First-principles data

InGaZnO4 in the amorphous state, O atom (bonded to 1 In, 1 Ga and 1 Zn; to 1 In, 1 Ga and 2 Zn without the defect; 3.21 Å from the defect) at an O vacancy holding two H (charge +2; as one H on metal and a hydroxyl; the missing O was bonded to 3 In and 1 Zn; nearest metals In at 1.8 Å, Zn at 2.0 Å, In at 2.4 Å, In at 2.6 Å and Ga at 3.5 Å) by r²SCAN (remark: such values missed their lab check; a learned potential made the glass; includes a lasting rearrangement of the glass; the sign means little, as η is near 1) -> NQCC C_Q for ¹⁷O 4.16 MHz, asymmetry parameter of the nuclear quadrupole interaction 0.94